With DFT-HSE06, we obtain for Hg2Be4S3Se3 in P3m1 a formation energy per atom of -0.69 eV/atom.
With PET-MAD-S 1.6 (machine-learned potential), we obtain for Zr2P2S in I4/mmm a formation energy per atom of -1.13 eV/atom.
With SevenNet-l3i5 (machine-learned potential), we obtain for ZrNiSi in Imma a formation energy per atom of -0.75 eV/atom.
With MACE-MPA-0 (machine-learned potential), we obtain for MgOsO4 in P2/c a formation energy per atom of -1.72 eV/atom.